We ran transition-state theory on r2SCAN+rVV10 on the reaction O-H* + [Cu(iPr-amd)]2 → O-Cu2(iPr-amd)* + HiPr-amd (first ligand exchange; iPr-amd = N,N'-diisopropylacetamidinato) on α-cristobalite SiO2(101) at a hydroxyl coverage of 4.9 nm⁻² (one OH per silanol Si) (1.63 nm² cell) (remark: this method missed its lab check on barriers; the products lie above the transition state) and found that its log10 of the rate constant (s⁻¹) for reaction from the adsorbed state at 100 °C is 7.3, its log10 of the rate constant (s⁻¹) for reaction from the adsorbed state at 200 °C is 8.3, its log10 of the rate constant (s⁻¹) for reaction from the adsorbed state at 300 °C is 9.0 and its log10 of the rate constant (s⁻¹) for reaction from the adsorbed state at 400 °C is 9.5.